[HISS] SiO2 on Si0.75Ge0.25(001) coherently strained to Si, Si dangling bond (backed by two Si and one Ge, a centre of the Pb family) with Al in place of the Si near the interface, in the Si0.75Ge0.25, 0.9 Å away from interface 1 (remark: one site in one model; a hybrid's energy for a metal is a doubtful reference; not checked against measurements): passivation reaction energy (negative if exothermic) exchanging atoms with fcc Al and Si (Fermi level at mid-gap of Si0.75Ge0.25) = -0.13 eV
[HISS] a Si dangling bond (backed by two Si and one O) with Al in place of the Si near the interface of HfO2/SiO2 on Si(001), 0.5 Å into the Si from interface 4, the lower (001) face of Si against SiO2 (remark: one site in one model; a hybrid's energy for a metal is a doubtful reference; not checked against measurements): passivation reaction energy (negative if exothermic) exchanging atoms with fcc Al and Si (Fermi level at mid-gap of Si) = -0.76 eV